With r2SCAN, we obtain for an O atom (bonded to 3 In and 1 Zn; 3.34 Å from the defect) at interstitial H (charge -1; as a hydroxyl; nearest metals Zn at 2.5 Å, In at 2.6 Å, In at 2.6 Å, In at 2.7 Å and In at 3.1 Å) in amorphous oxide of In and Zn in the atomic ratio 5:1 (remark: not checked against measurements; a learned potential made the glass; it may ionize in a larger cell; metals trap two of the electrons, and in HSE06 such forms are almost never as stable as charge +1; includes a lasting rearrangement of the glass; without the cell's charged background, about 0.2 eV higher per unit of positive charge; with the core hole its sign may differ) an O 1s binding energy shift without final-state effects, relative to the O average in the defect-free film of 0.38 eV and an initial-state contribution to the O 1s binding energy shift, referenced to the same atom with no defect present of 0.17 eV.
With r2SCAN, we obtain for an O atom (bonded to 2 In, 1 Ga and 1 Zn; 2.62 Å from the defect) at an O vacancy (charge 0; the missing O was bonded to 1 In, 1 Ga and 1 Zn; nearest metals Zn at 1.5 Å, Ga at 1.7 Å, In at 2.5 Å, In at 3.1 Å and Ga at 3.4 Å) in amorphous oxide with a metal composition of In:Ga:Zn = 3:2:1 (remark: not checked against measurements; a learned potential made the glass; with the core hole its sign may differ) an O 1s binding energy shift without final-state effects, relative to the O average in the defect-free film of 0.72 eV and an initial-state contribution to the O 1s binding energy shift, referenced to the same atom with no defect present of 0.04 eV.
With r2SCAN, we obtain for an O atom (bonded to 1 In, 1 Ga and 1 Zn; 2.83 Å from the defect) at an O vacancy with one H 2.3 Å away (charge -1; as H on metal; the missing O was bonded to 3 In and 1 Ga; the metals nearest to the vacant site are In at 1.9 Å, In at 1.9 Å, Ga at 2.1 Å, In at 2.6 Å and Ga at 3.6 Å) in non-crystalline InGaZnO4 (remark: not checked against measurements; a learned potential made the glass; it may ionize in a larger cell; metals trap two of the electrons, and in HSE06 such forms are almost never as stable as charge +1; without the cell's charged background, about 0.2 eV higher per unit of positive charge; with the core hole its sign may differ) an O 1s binding energy shift without final-state effects, relative to the O average in the defect-free film of -0.55 eV and an initial-state contribution to the O 1s binding energy shift, referenced to the same atom with no defect present of 0.02 eV.
With r2SCAN, we obtain for an O atom (bonded to 2 Ga and 1 Zn; 3.00 Å from the defect) at an O vacancy holding two H (charge +2; as one H on metal and a hydroxyl; the missing O was bonded to 1 Ga and 3 Zn; nearest metals Ga at 1.8 Å, Zn at 1.9 Å, Zn at 2.5 Å, Ga at 3.2 Å and Zn at 3.2 Å) in amorphous Ga-Zn oxide (Ga:Zn = 1:5) (remark: not checked against measurements; a learned potential made the glass; without the cell's charged background, about 0.2 eV higher per unit of positive charge; with the core hole its sign may differ) an O 1s binding energy shift without final-state effects, relative to the O average in the defect-free film of 0.10 eV and an initial-state contribution to the O 1s binding energy shift, referenced to the same atom with no defect present of 0.00 eV.